Simulation summary

Within r2SCAN+rVV10, the (110) face of AgCuIn2Se4 (#82) (Se-terminated, with AgIn beneath, from the bulk band edges) is found to have an electron affinity of 5.17 eV. The (014) face of PtSi3P2 (#1) (terminated by Si0.5P0.5 (out of PtSi3P2), with PtSi3P2 beneath, from the bulk band edges) was studied in r2SCAN, where its electron affinity equals 4.80 eV. The (110) face of GdY15O24 (#5) (YO2-terminated, with Y2O2, YO2 and Y beneath, from the bulk band edges) was studied in HSE06, where its electron affinity equals 0.33 eV. Within HSE06, the (001) face of alpha-Gd2Si2O7 (O-terminated, with O and O beneath, from the bulk band edges) is found to have an electron affinity of 1.53 eV.